r2SCAN+rVV10 predicts that the (100) surface plane of Ba$_2$SrSb$_2$ (barium strontium antimonide) in P2$_1$/c, #14 (terminated by Ba over Sb) has a half the trace of the surface stress tensor (tensile positive) of 0.6 N/m.

r2SCAN meta-GGA predicts that the (010) surface of Bi2IrO6 in Pc (ending in O over O and O) has a half the trace of the surface stress tensor (tensile positive) of -0.2 N/m.